With HSE06 (partly with r2SCAN force constants) + T-matrix and Boltzmann transport, we obtain for Zr on a lattice site (ZrC) in C (carbon) (Fd$\bar{3}$m, cubic) (zero net charge) (remark: the same calculation in r2SCAN missed its lab check; from a small supercell, whose images affect the defect strongly) a lattice thermal conductivity at 300 K (1e17 defects/cm³) of 2570 W/(m K), a lattice thermal conductivity at 300 K (1e18 defects/cm³) of 2320 W/(m K), a lattice thermal conductivity at 300 K (1e19 defects/cm³) of 1450 W/(m K) and a lattice thermal conductivity at 300 K (1e20 defects/cm³) of 462 W/(m K).